First-principles data

aqueous cleavage of the Sn-O bond of Sn(OH)3-OSn(OH)2CH3 (a cluster model of a tin-oxo resist) by F⁻, 3 further explicit waters, etchant at 1 mol/L, a path on which the metal first binds the new group; ωB97M-V/C-PCM//B3LYP-D4 (remark: this method missed its lab check; the change with temperature is unreliable; the metal has fewer neighbors than in many solids, so may react far more easily than its film; the metal may hold too few waters; ωB97M-V's barriers on metals are below measured ones; forms with a further bridge, which can be much lower, were left out); log10 of the per-bond transition state theory rate in s⁻¹ at 80 °C in 1 M etchant: 6.7
OH⁻-mediated Si–O bond scission in the SiO2 model cluster Si(OSiH3)F2-OSiH3 in water, 4 further explicit waters, etchant at 1 mol/L, associative path; PBE0-D3(BJ)/SMD//B3LYP-D4 (remark: this method missed its lab check; the change with temperature is unreliable); log10 of the per-bond transition state theory rate in s⁻¹ at 80 °C in 1 M etchant: 4.0
the aqueous oxidation of the Si-Si bond of Si(OH)3-SiH2BH3⁻ (a cluster model of boron-doped silicon) by peracetic acid, 3 further explicit waters, etchant at 1 mol/L, multistep oxidation; PBE0-D3(BJ)/SMD//B3LYP-D4 (remark: this method missed its lab check; the change with temperature is unreliable); log10 of the per-bond transition state theory rate in s⁻¹ at 80 °C in 1 M etchant: -1.8
the aqueous cleavage of the Si-O bond of SiF3-OSi(OH)3 (a cluster model of SiO2) by acid hydrolysis with H3O⁺, 2 further explicit waters, etchant at 1 mol/L, associative path; LC-ωPBE-D3(BJ)/SMD//B3LYP-D4 (remark: this method missed its lab check; the change with temperature is unreliable; probably too high, as the hydronium must stay beside the bond); log10 of the per-bond transition state theory rate in s⁻¹ at 80 °C in 1 M etchant: 0.1; log10 of the per-bond transition state theory rate in s⁻¹ at 160 °C in 1 M etchant: 0.5
aqueous cleavage of the Si-O bond of Si(C(CH3)3)(CH3)2-OSiH3 (a cluster model of a silylated oxide or low-k film) by acid hydrolysis with H3O⁺, 3 further explicit waters, etchant at 1 mol/L, direct path with no adduct; r²SCAN-D4/SMD//B3LYP-D4 (remark: this method missed its lab check; the change with temperature is unreliable; probably too high, as the hydronium must stay beside the bond); log10 of the per-bond transition state theory rate in s⁻¹ at 80 °C in 1 M etchant: -6.1; log10 of the per-bond transition state theory rate in s⁻¹ at 160 °C in 1 M etchant: -4.2
reaction of Si(OH)3-OH with H3PO4 in water that breaks the Si-O bond, no further explicit waters, etchant at 1 mol/L, associative path; ωB97M-V/C-PCM//B3LYP-D4 (remark: this method missed its lab check; the change with temperature is unreliable); log10 of the per-bond transition state theory rate in s⁻¹ at 80 °C in 1 M etchant: 2.6; log10 of the per-bond transition state theory rate in s⁻¹ at 160 °C in 1 M etchant: 2.9
In-As bond breaking by H2O in the water-solvated In(OH)2(H2O)-AsH2 cluster model of InAs, 3 further explicit waters, in pure water, hydrolysis; LC-ωPBE-D3(BJ)/SMD//B3LYP-D4 (remark: this method missed its lab check; the metal has fewer neighbors than in many solids, so may react far more easily than its film; the metal may hold too few waters; ωB97M-V's barriers on metals are below measured ones); per-bond log10 TST rate (rate in s⁻¹) in water alone at T = 25 °C: -2.2
Ti(OH)3-OSi(OH)3 + OH⁻ reaction in water (Ti–O bond breaking, Ti silicate cluster model), 3 further explicit waters, etchant at 1 mol/L, hydrolysis; ωB97M-V/C-PCM//B3LYP-D4 (remark: this method missed its lab check; the change with temperature is unreliable; the vibrations don't confirm a saddle; the metal has fewer neighbors than in many solids, so may react far more easily than its film; the metal may hold too few waters; ωB97M-V's barriers on metals are below measured ones; forms with a further bridge, which can be much lower, were left out); log10 of the per-bond transition state theory rate in s⁻¹ at 80 °C in 1 M etchant: 8.2